Simulation summary

Compound; Symmetry; Case; Theory; Theoretical maximum gap around the Fermi energy [eV]; Theoretical energy gap between occupied and unoccupied states [eV]
SnMg2SiN4; I-4; neutral missing Mg atom (V_Mg) (site 2 of 2), 32-atom cell; DFT (PBE); 0.833; 0.447